Computed values

ordered TaW2.5Mo2.5 [C2/m] was studied in r2SCAN, where its width of hyperbolic range equals 0.00 eV and its mean interband ε2 from 800 to 2500 nm equals 32. Within r2SCAN, Cu2AgZn2 [P4/mbm] is found to have a width of hyperbolic range of 0.00 eV and a mean interband ε2 from 800 to 2500 nm of 33. the Sr-Sn compound Sr2Sn3 [P4/mbm] was studied in r2SCAN, where its width of hyperbolic range equals 0.00 eV and its mean interband ε2 from 800 to 2500 nm equals 24. Within r2SCAN, CuAg4 [I4/mmm] is found to have a width of hyperbolic range of 0.00 eV and a mean interband ε2 from 800 to 2500 nm of 5.7. Within r2SCAN, the Mn-Ni compound MnNi4 [I4/m] is found to have a width of hyperbolic range of 0.00 eV and a mean interband ε2 from 800 to 2500 nm of 40. Within r2SCAN, the Ca-In-Sn compound CaInSn2 [P4/mmm] is found to have a width of hyperbolic range of 0.00 eV and a mean interband ε2 from 800 to 2500 nm of 43. CaNiRhAs2 (calcium nickel rhodium arsenide) [P4/nmm] was studied in r2SCAN, where its width of hyperbolic range equals 0.00 eV and its mean interband ε2 from 800 to 2500 nm equals 32. La2Pd4AgGe3 (lanthanum palladium silver germanide) [P-4m2] was studied in r2SCAN, where its width of hyperbolic range equals 0.00 eV and its mean interband ε2 from 800 to 2500 nm equals 31. the Zr-Rh compound Zr7Rh3 [P63mc] was studied in r2SCAN, where its width of hyperbolic range equals 0.00 eV and its mean interband ε2 from 800 to 2500 nm equals 57. Within r2SCAN, the Sr-Rh-Ag compound Sr5Rh2Ag [I4/mcm] is found to have a width of hyperbolic range of 0.00 eV and a mean interband ε2 from 800 to 2500 nm of 28. the Ca-Rh-Pd-Ga compound CaRhPd2Ga4 [R-3m] was studied in r2SCAN, where its width of hyperbolic range equals 0.00 eV and its mean interband ε2 from 800 to 2500 nm equals 27. the Sc-Au-Hg compound Sc3Au2Hg3 [P-62m] was studied in r2SCAN, where its width of hyperbolic range equals 0.00 eV and its mean interband ε2 from 800 to 2500 nm equals 31. Within r2SCAN, the La-Ga compound La2Ga [Pnma] is found to have a width of hyperbolic range of 0.00 eV and a mean interband ε2 from 800 to 2500 nm of 45. Within r2SCAN, Ca3Mg2Al9 [Immm] is found to have a width of hyperbolic range of 0.00 eV and a mean interband ε2 from 800 to 2500 nm of 35. Within r2SCAN, Ni2PtSi [Fmmm] is found to have a width of hyperbolic range of 0.00 eV and a mean interband ε2 from 800 to 2500 nm of 45. the Sr-Cu-Sn compound SrCuSn3 [Cmcm] was studied in r2SCAN, where its width of hyperbolic range equals 0.00 eV and its mean interband ε2 from 800 to 2500 nm equals 35.